Task: estimate the DFT-HSE06 result for O-site S (S_{O}) in α-quartz germanium dioxide [P3_121] (M_tot = 1 μ_B at q = +1, M_tot = 0 μ_B at q = 0) (remark: the same atoms are lower as another defect; such values missed their lab check).
Answer: emission FWHM at 0 K for electron capture in charge state +1 0.52 eV and photoluminescence linewidth at 0 K for recombination of a valence-band hole with the defect in charge state 0 0.49 eV

Task: estimate the DFT-r2SCAN result for the S-H pair (S_{N}–H_{i}) in wurtzite gallium nitride (overall spin moment 1 μB when the defect charge is +1, 0 μB when it is 0, metastable arrangement when it is +1) (remark: one charge is never the lowest (negative U); the pair isn't bound at some charges; such values missed their lab check).
Answer: emission FWHM at 0 K for electron capture in charge state +1 0.53 eV

Q: What does DFT-HSE06 give for Ag on Si's site in 3C-SiC [F-43m] (net spin 2 μB at charge +1 and 3 μB at charge 0) (remark: such values missed their lab check)?
A: The emission FWHM at 0 K for electron capture in charge state +1 is 0.31 eV.

Q: What does DFT-HSE06 give for La-site vanadium in A-type lanthanum oxide (M_tot = 0 μ_B at q = +2, M_tot = 1 μ_B at q = +1) (remark: the host also self-traps holes; such values missed their lab check)?
A: The photoluminescence linewidth at 0 K for recombination of a valence-band hole with the defect in charge state +1 is 0.53 eV.